First-principles data

ZnGeN2 (zinc germanium nitride) in I-42d, tetragonal by GGA-PBEsol => computed band gap 1.61 eV [lab value: ZnGeN2 (Pna21): band gap = 3.2 eV]
Si3C in P-3m1, trigonal, +1% [11-20] uniaxial strain by HSE => computed band gap 0.00 eV